{"compound": "LiAl5S8", "space_group": "I-4m2", "method": "time-dependent r2SCAN", "main peak of electron energy loss by TDDFT [eV]": 18.3}
{"compound": "Re1 Ru1 Si2", "space_group": "Fm-3m, no. 225", "method": "time-dependent r2SCAN", "main peak of electron energy loss by TDDFT [eV]": 24.9}
{"compound": "Al1 La1 S3", "space_group": "Pnma, no. 62", "method": "time-dependent r2SCAN", "main peak of electron energy loss by TDDFT [eV]": 22.2}
{"compound": "Be18 C14 Si5", "space_group": "P-4m2, no. 115", "method": "time-dependent r2SCAN", "main peak of electron energy loss by TDDFT [eV]": 22.6}
{"compound": "Al1 As1 Si2", "space_group": "R3m, no. 160", "method": "time-dependent r2SCAN", "main peak of electron energy loss by TDDFT [eV]": 16.4}
{"compound": "P5 V3", "space_group": "Cm, no. 8", "method": "time-dependent r2SCAN", "main peak of electron energy loss by TDDFT [eV]": 22.2}
{"compound": "V2S5 (vanadium pentasulfide)", "space_group": "Fdd2, no. 43", "method": "time-dependent r2SCAN", "main peak of electron energy loss by TDDFT [eV]": 19.7}
{"compound": "C1 Ir1 V2", "space_group": "R-3m, no. 166", "method": "time-dependent r2SCAN", "main peak of electron energy loss by TDDFT [eV]": 26.7}
{"compound": "Ag3 Al3 Zn5", "space_group": "P3m1, no. 156", "method": "time-dependent r2SCAN", "main peak of electron energy loss by TDDFT [eV]": 15.4}
{"compound": "WRe6Ir", "space_group": "P-6m2", "method": "time-dependent r2SCAN", "main peak of electron energy loss by TDDFT [eV]": 28.5}
{"compound": "MoRu3Os4", "space_group": "P-6m2", "method": "time-dependent LDA", "main peak of electron energy loss by TDDFT [eV]": 30.0}